Calculated properties

When a (012)-oriented surface of PbGaO(BO₃) [Pnma] is calculated with r2SCAN, the ionisation energy is 6.2 eV. Experimentally, Mn3Ge (phase not stated) has a band gap of 0 eV (a metal, no gap). We ran r2SCAN+DMFT at 600 K with a fixed double counting, paramagnetic on Cu3Au-type Mn₃Ge (double counting: fixed, kelvin: 600) and found that its DMFT gap in the paramagnetic phase is 0.0 eV and its largest unscreened (instantaneous) local moment along one axis within DMFT is 3.09 μ_B. We ran r2SCAN+rVV10 on a (100)-oriented rock-salt SnTe surface and found that its γ_surf is 0.3 J/m2. We ran PBEsol+DMFT at 600 K with a fixed double counting on Fe₄CoAl [P3m1] (double counting: fixed, bands: pbesol, kelvin: 600) and found that its minimum of the magnetic-ion character at the VBM and at the CBM (DMFT, 0 if gapless or if the gap is set by a wide band) is 0.00 % and its DMFT lasting moment m averaged over the Fe sites is 1.79 μ_B. We ran r2SCAN on inverse Heusler Mn₂CoSi and found that its site magnetic moment (max.) is 3.08 μ_B, its Js is 0.78 T and its spin polarization ratio at the Fermi energy (absolute value) is 100 %. When Na2SrO2 [P-3m1] is calculated with r2SCAN, the net magnetic moment μ is 0.0 Bohr magnetons per atom. When Zr₃WN₆ [Cmc2₁] is calculated with r2SCAN, the net magnetic moment μ is 0.0 Bohr magnetons per atom. We ran r2SCAN on Pt₅ZnGa₂ [Cmmm] and found that its E_form is -0.6 eV per atom.